Computed values

PET-MAD (a learned potential) run on O hopping along O-Si⁴⁺-O in amorphous SiO2, model G (around 58: Si-O-Si 130° and 125°) at +3.0% strain finished: energy change in the hop = -0.162 eV, migration barrier = 1.57 eV
PET-MAD (a learned potential) run on B diffusion along the Si³⁺-Si³⁺-O path at the Si(001)/SiO2 interface (model B, entry 3, Si-Si bond length 2.26 Å, Si-O-Si bond angle 128°) finished: energy change in the hop = -2.56 eV, migration barrier = 0.683 eV
PET-MAD (a learned potential) run on C hopping along O-Si⁴⁺-O at a Si(110)/SiO2 interface, model A (around 8: Si-O-Si 129° and 153°) at +6.5% strain finished: energy change in the hop = -0.891 eV, migration barrier = 1.69 eV